DFT results

r²SCAN+D3(BJ) run on Mo2ReS5Te [Cm] finished: mean interatomic distance between molybdenum and its 6 nearest neighbouring atoms = 2.438 Å